First-principles data

Within r²SCAN, As located at the Σ7 (321)[-111] symmetrical tilt grain boundary in body-centred cubic Mo (most stable interstitial site, solute coverage of 1 atom per 0.93 nm²) (remark: this method missed its lab check) is found to have a segregation energy from a substitutional site in bulk Mo (negative if bound) of -0.50 eV.